Computed values

- Ge3Se4 (C2/m, monoclinic), (001) surface, terminated by half a plane of Se, with Ge beneath: DFT-r2SCAN WF 5.2 eV
- Ga3Ge2O14Pb3Sb (P321, trigonal), Pb diffusing interstitially, ion charge: 2, path: the easiest: r2SCAN on a learned potential's paths migration energy 0.33 eV
- BiSb3Se6 (P21/m), Sn on Bi's site, in the growth that favours it most: r2SCAN+rVV10 with HSE06 band edges energy of defect formation with the Fermi level at the gap centre 0.03 eV
- Ag2Ga2SSe3 (C2, monoclinic), S vacancy (V_{S}): DFT-HSE06 transition level (+2/0) above Ev 0.64 eV, transition level (+2/0) below Ec 1.01 eV, acceptor ionization energy (0/−1) 1.49 eV, acceptor level (0/−1) below Ec 0.15 eV
- As2Co2La (I4/mmm, tetragonal), (103) surface, Co-terminated, with As beneath: DFT-r2SCAN WF 3.9 eV
- Cu2HfSTe2 (C2/m, monoclinic), Te vacancy (V_{Te}), 4i site at (0.07, 0, 0.79): r2SCAN with HSE06 band edges (remark: further charges may be stable) donor level (+1/0) above Ev 0.00 eV, donor ionization energy (+1/0) 0.40 eV
- WMoS4 (Cmm2), Nb on Mo's site, in the growth that favours it most: r2SCAN+rVV10 with HSE06 band edges formation energy E_f of the defect with charge 0 for a Fermi level at the top of the valence band 0.23 eV, formation energy E_f of the defect with charge -1 for a Fermi level at the top of the valence band 0.34 eV
- cubic AgIn5S8, S-on-In antisite defect (S_{In}), Wyckoff position 16e at (0.63, 0.63, 0.63): r2SCAN with HSE06 band edges (remark: further charges may be stable) donor level (+1/0) above Ev 0.94 eV, donor ionization energy (+1/0) 0.01 eV
- O9Si3SnSr (P-6c2, hexagonal), Al substituting for Si (Al_{Si}): r2SCAN with HSE06 band edges (remark: further charges may be stable) zero-phonon energy for electron capture at a centre of charge 0 3.76 eV, reorganization energy for electron capture by the q = 0 defect 1.35 eV, avg. phonon energy (e⁻ capture at q = 0) 64 meV, Huang–Rhys factor (lower bound) for electron capture in the 0 charge state 21.2, configuration-coordinate crossing-point barrier for electron capture by the 0 charge state 1.07 eV, vertical emission energy for radiative electron capture by the 0 state 2.41 eV
- AgCu4Sm (F-43m, cubic), (100) surface, terminated by 2 Cu, with Sm beneath: DFT-r2SCAN WF 4.2 eV
- KY3F10 (Fm-3m), interstitial Y: DFT-HSE06 acceptor ionization energy (0/−1) 9.07 eV, acceptor level (0/−1) below Ec 0.09 eV
- O3SnTi (P2_1/m, monoclinic), (011) surface, Sn-terminated, with O beneath, from the bulk band edges: r2SCAN+rVV10 E_vac − E_VBM 5.6 eV
- Fe0.75Mn0.25Si (P2_13, cubic), randomly mixed alloy: DFT-r2SCAN V/N 11 Å^3/atom
- θ-Al2O3 (C2/m, monoclinic), N-vacancy pair (N_{O}–V_{Al}): DFT-HSE06 (remark: N_O–v_Al can rearrange into a lower defect; the host may rearrange around v_Al(+1)) binding energy Eb for N_{O}[+2] + V_{Al}[+1] -> (N_{O}–V_{Al})[+3] (isolated defects minus complex) 6.36 eV
- Ba3V2O8 (R-3m), (0001) surface, ending in Ba over 3 O: DFT-r2SCAN specific surface energy 0.6 J/m^2
- BaNi2P4 (I4/mmm, tetragonal), neutral Ba vacancy (V_{Ba}), barium-rich environment: DFT-r2SCAN unrelaxed defect formation energy 4.27 eV, change in total magnetic moment 0.0 μ_B
- InTe (R3m), F on Te's site, site 3a at 0 0 0.49: r2SCAN+rVV10 with HSE06 band edges zero-phonon energy for electron capture at a centre of charge +1 0.59 eV, reorganization energy for electron capture by the q = +1 defect 0.28 eV, avg. phonon energy (e⁻ capture at q = +1) 11 meV, Huang–Rhys factor (lower bound) for electron capture in the +1 charge state 25.6, configuration-coordinate crossing-point barrier for electron capture by the +1 charge state 0.09 eV, vertical emission energy for radiative electron capture by the +1 state 0.31 eV
- Dy2NiSn6 (Cmmm), (010) surface, ending in Dy over Sn: DFT-r2SCAN WF 2.7 eV
- As2O4Zn (P2_1/c, monoclinic), Dy substituting for Zn (Dy_{Zn}), in the growth limit that most favours this defect: r2SCAN+rVV10 with HSE06 band edges energy of defect formation with the Fermi level at the gap centre 1.51 eV
- AsBePSn (I2_12_12_1, orthorhombic), As vacancy (V_{As}): r2SCAN with HSE06 band edges emission linewidth at 300 K for hole capture by the -1 charge state 0.24 eV
- BaNb2O6 (Pbam), interstitial O: r2SCAN with HSE06 band edges FWHM at 300 K of the luminescence from electron capture by a centre of charge -1 0.75 eV
- Bi2S2Se (R-3m, rhombohedral), (0001) surface, S-terminated, with Bi beneath: r2SCAN+rVV10 displacement of surface sulfur atoms away from the middle of the slab -0.01 Å
- antifluorite K2PtCl6 (Fm-3m), Na on K's site, in equilibrium with the phases into which the crystal would decompose: r2SCAN+rVV10 with HSE06 band edges formation energy E_f of the defect with charge 0 for a Fermi level at the top of the valence band 0.66 eV
- tetragonal O3SrTi (I4/mcm, tetragonal), N diffusing interstitially, 1- charge state: DFT-r2SCAN migration barrier for 3D percolation 1.26 eV
- HfO2 (Pca21), Al on Hf's site next to F on O's site: DFT-r2SCAN (remark: the host may rearrange around Al_Hf–F_O(+2); the host may rearrange around Al_Hf(+1)) binding energy Eb for Al_{Hf}[+1] + F_{O}[+1] -> (Al_{Hf}–F_{O})[+2] (isolated defects minus complex) 0.14 eV
- TiW3 (Fm-3m, cubic), dilute limit of Al doping: DFT-r2SCAN (remark: it replaces W) solution energy at the solubility limit 0.60 eV, ΔV -0.1 Å³ per solute atom
- type-II clathrate Ge, (110) surface, terminated by 2 Ge, with 3 Ge beneath, from the bulk band edges: DFT-r2SCAN CBM depth below vacuum 4.3 eV [lab value: Ge (cubic, Fd-3m): electron affinity = 4.13 eV]
- Ga4SnO7 (Pmn21), Sb on Sn's site: r2SCAN with HSE06 band edges (remark: further charges may be stable) donor level (+1/0) above Ev 2.66 eV, donor ionization energy (+1/0) 1.24 eV
- B2FeMnO6 (P-1, triclinic), (11-1) surface, terminated by 2 O, with MnFeB2O2 beneath: r2SCAN+U displacement of surface oxygen atoms away from the middle of the slab -0.07 Å
- B10NiTh2 (Pbam, orthorhombic), (010) surface, B-terminated, with Ni beneath: DFT-r2SCAN WF 5.3 eV
- wurtzite AlN (P6_3mc, hexagonal), Ge-Zn pair (Ge_{Al}–Zn_{Al}): DFT-HSE06 binding energy Eb for Fermi level at the valence band maximum (isolated defects minus complex) -0.02 eV, binding energy Eb for Fermi level in the middle of the gap (isolated defects minus complex) 0.60 eV, binding energy Eb for Fermi level at the conduction band minimum (isolated defects minus complex) -0.23 eV, binding energy Eb for neutral pair from neutral constituents (isolated defects minus complex) 4.94 eV
- BeCu2Se4Si (I-42m, tetragonal), Se vacancy (V_{Se}): DD-RSH-CAM acceptor ionization energy (0/−1) 1.05 eV, acceptor level (0/−1) below Ec 1.05 eV, double acceptor level (−1/−2) above Ev 1.74 eV, double acceptor level (−1/−2) below Ec 0.37 eV